Calculated properties

DFT (r2SCAN) predicts that the (110) surface plane of tetragonal ZnIn2SnP4 in I-42m has a surface energy γ of 0.76 J m-2.
r2SCAN+rVV10 predicts that monoclinic Tl2BeCl4 in P21/m has a formation energy from the elements of -1.48 eV/atom.